Calculated properties

ZrPt7Ge2(1 0 0) (I4/mmm), film 8.0 angstroms in thickness by DFT (PBEsol) → density of electronic states g(E) within roughly 0.2 eV on either side of the Fermi level 0.473 states/eV per atom